Calculated properties

Within r2SCAN+SOC, GaPO₄ [P2₁] is found to have a spin-splitting energy ΔE (VB) of 4 meV and a CB spin splitting of 0.00 meV.

Within r2SCAN+SOC, C15H14INO [P21] is found to have a spin-splitting energy ΔE (VB) of 5 meV and a CB spin splitting of 4 meV.

Within r2SCAN+SOC, C16H14N2O4S [P-1] is found to have a spin-splitting energy ΔE (VB) of 0.00 meV, a spin-splitting coefficient α_VB of 0.00 eV Å, a CB spin splitting of 0.00 meV and a k-linear conduction-band spin-splitting coefficient of 0.00 eV Å.

Within r2SCAN+SOC, CsRb₂H₃ [P3̄m1] is found to have a spin-splitting energy ΔE (VB) of 0.00 meV, a spin-splitting coefficient α_VB of 0.00 eV Å, a CB spin splitting of 0.00 meV and a k-linear conduction-band spin-splitting coefficient of 0.00 eV Å.

Ra₂MgF₆ [I4/mmm] was studied in r2SCAN+SOC, where its spin-splitting energy ΔE (VB) equals 0.00 meV, its spin-splitting coefficient α_VB equals 0.00 eV Å, its CB spin splitting equals 0.00 meV and its k-linear conduction-band spin-splitting coefficient equals 0.00 eV Å.

genthelvite (Zn₄Be₃Si₃O₁₂S) was studied in r2SCAN+SOC, where its spin-splitting energy ΔE (VB) equals 0.00 meV and its CB spin splitting equals 0.00 meV.

BaCa₂Ge₃O₉ [P1̄] was studied in r2SCAN+SOC, where its spin-splitting energy ΔE (VB) equals 0.00 meV, its spin-splitting coefficient α_VB equals 0.00 eV Å, its CB spin splitting equals 0.00 meV and its k-linear conduction-band spin-splitting coefficient equals 0.00 eV Å.

KSrBi [Pnma] was studied in r2SCAN+SOC, where its spin-splitting energy ΔE (VB) equals 0.00 meV, its spin-splitting coefficient α_VB equals 0.00 eV Å, its CB spin splitting equals 0.00 meV and its k-linear conduction-band spin-splitting coefficient equals 0.00 eV Å.